Simulation summary

gas-phase dissociation Ir(iPr-amd)(CO)2 → Ir(CO)2 + iPr-amd, iPr-amd: N,N'-diisopropylacetamidinato by PBE0-D3(BJ)//ωB97X-D3(BJ) (remark: not checked against measurements) => bond dissociation energy D_0 4.50 eV
the gas-phase dissociation Cu(acac)(PF3) → Cu(PF3) + acac, acac: acetylacetonato by B2GP-PLYP-D3(BJ)//ωB97X-D3(BJ) (remark: not checked against measurements) => bond dissociation energy D_0 4.77 eV
gas-phase dissociation CoCp(NH3) → CoCp + NH3 by PBE0-D3(BJ)//ωB97X-D3(BJ) (remark: not checked against measurements) => bond dissociation energy D_0 1.31 eV
gas-phase dissociation BMe(OtBu) → B(OtBu) + CH3 by B2GP-PLYP-D3(BJ)//ωB97X-D3(BJ) (remark: not checked against measurements) => bond dissociation energy D_0 2.33 eV
the gas-phase dissociation Nb(NtBu)F → NbF + NtBu by r2SCAN-D4//ωB97X-D3(BJ) (remark: not checked against measurements) => bond dissociation energy D_0 5.24 eV
loss of NH2 from Mo(NH2)2 to give Mo(NH2) in the gas phase by CCSD(T)//ωB97X-D3(BJ) (remark: not checked against measurements; a structure keeps a stray imaginary mode) => bond dissociation energy D_0 3.69 eV
the gas-phase dissociation SO3 → SO2 + O by ωB97M-V//ωB97X-D3(BJ) (remark: not checked against measurements) => bond dissociation energy D_0 3.43 eV
gas-phase dissociation GaMe2(PH3) → GaMe(PH3) + CH3 by ωB97M-V//ωB97X-D3(BJ) (remark: not checked against measurements) => bond dissociation energy D_0 1.49 eV
gas-phase dissociation n-C3F7OCF=CF2 → CF3CFCF2OCFCF2 + F, parent molecule: perfluoro(propyl vinyl ether) by PBE0-D3(BJ)//ωB97X-D3(BJ) (remark: not checked against measurements) => bond dissociation energy D_0 4.79 eV
the gas-phase dissociation CoCl2(NH2) → CoCl(NH2) + Cl by ωB97M-V//ωB97X-D3(BJ) (remark: not checked against measurements) => bond dissociation energy D_0 2.13 eV
gas-phase dissociation MgCl(OtBu) → MgCl + OtBu by B2GP-PLYP-D3(BJ)//ωB97X-D3(BJ) (remark: not checked against measurements) => bond dissociation energy D_0 4.16 eV
FeOBr2 → FeBr2 + O (gas phase) by r2SCAN-D4//ωB97X-D3(BJ) (remark: not checked against measurements) => bond dissociation energy D_0 3.35 eV
gas-phase dissociation ZnCl2(py) → ZnCl2 + pyridine, py: pyridine by B2GP-PLYP-D3(BJ)//ωB97X-D3(BJ) (remark: not checked against measurements) => bond dissociation energy D_0 1.16 eV
gas-phase dissociation ZrCpBr3 → ZrBr3 + Cp by PBE0-D3(BJ)//ωB97X-D3(BJ) (remark: not checked against measurements) => bond dissociation energy D_0 4.21 eV
gas-phase dissociation ZnMeI → ZnI + CH3 by PBE0-D3(BJ)//ωB97X-D3(BJ) (remark: not checked against measurements) => bond dissociation energy D_0 2.95 eV
NHBr2 → NBr2 + H (gas phase) by CCSD(T)//ωB97X-D3(BJ) (remark: not checked against measurements) => bond dissociation energy D_0 3.50 eV